- Mg₄₇Zn₆SnN₃₆ [Cm, No. 8]: DFT-r2SCAN volume per atom 12.5 Å³ per atom
- NbSb₂ [C2/m, No. 12], interstitial oxygen: DFT-r2SCAN change in total cell magnetisation on addition of one oxygen atom 0.00 Bohr magnetons
- HfSi₃S₈ [P2₁, No. 4]: DFT-HSE06 calculated min. direct gap 2.35 eV, calculated electronic band gap Eg with SOC included 2.34 eV
- LiAlSi₂N₄ [Pc, No. 7]: DFT-r2SCAN compression modulus 191 GPa
- Pb5ZrTi4O15 [Cmm2], (170) surface: DFT-r2SCAN surface formation energy 0.84 J/m^2
- FeIrSi [Pnma, No. 62]: DFT-r2SCAN modulus of elasticity in shear 70 GPa, E-modulus 187 GPa
- PbCd₅O₄(BO₃)₂ [Pnma, No. 62], (1 1 0) slab: DFT-r2SCAN ionization potential 5.99 eV
- BaSrNi₂O₆ [P-6m2, No. 187]: r²SCAN+rVV10 calculated band gap 1.62 eV
- SiC₃ [I-42d, No. 122]: DFT-r2SCAN compression modulus 300 GPa
- Cu₃NiTe₈ [R-3, No. 148]: DFT-r2SCAN mass per unit volume 7.36 g cm⁻³, ΔE vs. competing phases 53 meV atom⁻¹, cohesive energy (E_coh) 2.92 eV/atom, DOS at the Fermi level 0.49 per eV per atom
- omeiite (OsAs₂) [Pnnm, No. 58], (0 1 0) slab: DFT-r2SCAN surface formation energy 1.64 J/m^2
- Na₃NbO₄ [I-43m, No. 217]: DFT-r2SCAN magnetic moment 0.00 μB per atom